DFT results

compound, symmetry, functional, result
ZrTi3Sb2As2, P3m1, r²SCAN, DOS at E_F with SOC 0.38 per eV per atom
LaPt2GaAl, P4/nmm, r²SCAN, DOS at E_F with SOC 0.59 per eV per atom
Mo4SnGeC2, P-6m2, r²SCAN, DOS at E_F with SOC 0.56 per eV per atom
Cr3FeIr12, P4/mmm, r²SCAN, DOS at E_F with SOC 0.81 per eV per atom; atomization energy per atom with SOC 5.94 eV/atom
YScCTe, P-6m2, r²SCAN, DOS at E_F with SOC 0.14 per eV per atom
Y3Ir2PdSn3, P-62m, r²SCAN, DOS at E_F with SOC 0.39 per eV per atom
Ta2WMo, P4/mmm, r²SCAN, DOS at E_F with SOC 0.71 per eV per atom
Sm2YIn3Te6, C2/m, r²SCAN+rVV10, DOS at E_F with SOC 0.02 per eV per atom